## Sc$_{6}$HfTa$_{2}$C$_{6}$N$_{3}$ in C2/m, no. 12
Meep, on r2SCAN results
wire-grid polarizer extinction ratio at 248 nm: 43.0 dB
transmittance of the wire-grid polariser at a wavelength of 248 nm: 43 %

## Ta$_{2}$WRu in Fm-3m, no. 225, gap: HSE06, wavelength: 248, period: 100, width: 30, height: 150
an index that was given by hand results
remark: with an index that was given by hand
wire-grid polarizer extinction ratio at 248 nm: 47.8 dB
transmittance of the wire-grid polariser at a wavelength of 248 nm: 40 %
248 nm refractive index (RI) of the film: 2.84
thin-film extinction coefficient (k) at λ = 248 nm: 1.76

## ZrTa3NbN6 in P6322
Meep, on r2SCAN results
wire-grid polarizer extinction ratio at 248 nm: 39.6 dB
transmittance of the wire-grid polariser at a wavelength of 248 nm: 43 %

## AgInTeSe in Cc, no. 9
Meep, on r2SCAN+rVV10 with the gap of HSE06 results
wire-grid polarizer extinction ratio at 248 nm: 61.3 dB
transmittance of the wire-grid polariser at a wavelength of 248 nm: 41 %

## chalcopyrite LiGaTe$_{2}$, gap: HSE06, wavelength: 248, period: 100, width: 30, height: 120
Meep, on r2SCAN+rVV10 with the gap of HSE06 results
wire-grid polarizer extinction ratio at 248 nm: 41.7 dB
transmittance of the wire-grid polariser at a wavelength of 248 nm: 48 %

## Re$_{3}$Ru$_{2}$OsB$_{9}$ in R3m, no. 160
Meep, on r2SCAN results
wire-grid polarizer extinction ratio at 248 nm: 39.1 dB
transmittance of the wire-grid polariser at a wavelength of 248 nm: 42 %

## Ag$_{2}$Cd$_{2}$Ga$_{2}$Te$_{3}$Se$_{3}$ in C2, no. 5
Meep, on r2SCAN with the gap of HSE06 results
wire-grid polarizer extinction ratio at 248 nm: 60.2 dB
transmittance of the wire-grid polariser at a wavelength of 248 nm: 41 %

## PtS-type PtO
Meep, on r2SCAN results
wire-grid polarizer extinction ratio at 248 nm: 15.9 dB
transmittance of the wire-grid polariser at a wavelength of 248 nm: 40 %